DFT results

With PET-OMat-S (machine-learned potential), we obtain for LiTiRhPb (space group F-43m, No. 216) a volume per atom of 16 Å3/atom.